Simulation summary

the gas-phase protolysis RuCl4 + (CH3)3CNH2 → Ru((CH3)3CNH)Cl3 + HCl by r2SCAN-D4//ωB97X-D3(BJ) (remark: the same calculation in ωB97M-V missed its lab check on transition metals' reaction enthalpies; a ground state's spin is unsure) => enthalpy change of the reaction at 298 K -38.8 kJ mol⁻¹
gas-phase conversion of SiH₂I₂ to SiH₂INHC(CH₃)₃ via protonolysis by (CH₃)₃CNH₂ with release of HI by ωB97M-V//ωB97X-D3(BJ) => enthalpy change of the reaction at 298 K 5.3 kJ mol⁻¹, ΔG_rxn (100 °C, 1 bar) 15.2 kJ mol⁻¹, ΔG_rxn (200 °C, 1 bar) 18.2 kJ mol⁻¹, ΔG_rxn (300 °C, 1 bar) 21.1 kJ mol⁻¹, ΔG_rxn (400 °C, 1 bar) 23.9 kJ mol⁻¹